Simulation summary

r²SCAN+rVV10 gives a free-standing (100) slab of polar orthorhombic (Pca21) HfO₂ with 6 cation layers (polar axis c, 1×2 cell, bare, doped with 1 Mg for Hf and 1 O vacancy per 51 Å² cell, dopants in the second cation layer) (remark: this method missed its lab check; the doped film is only metastable with the dopants in the middle; includes a rearrangement of a face with the dopants in the middle) a magnesium segregation energy relative to the mid-slab position, negative values favorable of -0.629 eV per Mg.
r²SCAN+rVV10 predicts that a β-Ga₂O₃ film (C2/m phase, (100) orientation, free-standing, 6 cation layers) (indexed on a 12.2 × 3.0 × 5.8 Å cell, 2×1 cell, bare, doped with 1 Mg for Ga and 1 interstitial H per 35 Å² cell, dopants in the outermost cation layer) (remark: this method missed its lab check) has a magnesium segregation energy relative to the mid-slab position, negative values favorable of -0.455 eV per Mg.
LDA on r²SCAN+rVV10 geometries predicts that an isolated slab with 6 metal-atom layers built from bulk P42/nmc ZrO₂ in the (101) orientation (indexed on a 3.6 × 3.6 × 5.2 Å cell, bare, doped with 1 Mg for Zr and 1 O vacancy per 45 Å² cell, dopants in the second cation layer) (remark: the same calculation in r2SCAN+rVV10 missed its lab check; the doped film is only metastable with the dopants in the middle; includes a rearrangement of a face with the dopants in the middle) has a magnesium segregation energy relative to the mid-slab position, negative values favorable of -1.038 eV per Mg.
r²SCAN on r²SCAN+rVV10 geometries gives a free-standing (0001)-cut membrane of corundum-structured Al₂O₃ (R3̄c) comprising 7 cationic layers (indexed on a 4.8 × 4.8 × 13.0 Å cell, 2×2 cell, bare, doped with 2 Mg for Al and 1 O vacancy per 78 Å² cell, dopants in the outermost cation layer) (remark: the same calculation in r2SCAN+rVV10 missed its lab check) a magnesium segregation energy relative to the mid-slab position, negative values favorable of -0.498 eV per Mg.
PBEsol on r²SCAN+rVV10 geometries predicts that a substrate-free film of 7 cation layers cut parallel to (0001) from a wurtzite-type ZnO crystal (P63mc) (2×2 cell, with 2 × (OH⁻ added on the positive face and H⁺ added on the negative face), doped with 1 Mg for Zn per 36 Å² cell, dopants in the outermost cation layer at the polarization's positive face) (remark: the same calculation in r2SCAN+rVV10 missed its lab check) has a magnesium segregation energy relative to the mid-slab position, negative values favorable of -0.277 eV per Mg.